yttrium rhodium silicide YRhSi (No. 62) by r2SCAN+rVV10 => volume 17.8 Å³ per atom
Pt-covered Ru(0001) held at 200 °C by VASP (RPBE) => lowest exchange energy with the second layer 0.61 eV, M-CO stretch of atop CO 476 cm⁻¹, desorption temperature 318 K, CO coverage 0.14 ML
negatively charged NV center in diamond at a strain of (0%, 0%, +1%) and a ¹³C abundance of 0.8% by our DFT code (PBE, 216 sites) and PyCCE => contact coupling a of ¹³C at C1 119 MHz, nuclear memories per centre 0.283, Ramsey time T2* 2.35 µs, Hahn-echo time T2 1.23 ms
AgAlSeS (I212121) by r2SCAN+D4 => energy of formation -0.81 eV per atom
BaSi<sub>2</sub>O<sub>2</sub>N<sub>2</sub> (No. 36) by HSE06 with spin-orbit coupling => computed band gap 4.45 eV [lab value: BaSi2O2N2 (phase not stated): band gap 6.6 eV]
rubidium thallium fluoride RbTl<sub>2</sub>F<sub>3</sub> (No. 15), (010) surface plane by r2SCAN+rVV10 => ionization potential 5.64 eV
0.3% Sb-doped Ag with 25 nm grains and Σ5(310) GBs by DFT (PBE) => segregation energy -0.373 eV
LaPt intermetallic (No. 221) by r2SCAN+rVV10 => density 11.56 g/cm³, energy above competing phases 122 meV/atom, cohesive energy 6.29 eV/atom, states at Fermi level 0.69 per eV per atom